Calculated properties

At the HSE06 level, the (11-20) surface of CsRb4I5 in R-3m (10.4 Å film) shows a surface energy of 0.15 J/m2.